First-principles data

## GaN (gallium(III) nitride), iron-silicon pair (Fe_Ga–Si_Ga), charge +1, spin 5/2, about C1 symmetry, nucleus: Ga with 4 N at 1.93 to 2.01 Å, 3.15 Å from the atom with the most spin
PBEsol on HSE06 geometries results
remark: the isotropic part lacks core polarization
A_iso(⁶⁹Ga): 11.7 MHz
Ga-69 dipolar hyperfine constant A_dip (A∥ = A_iso + 2A_dip): 1.23 MHz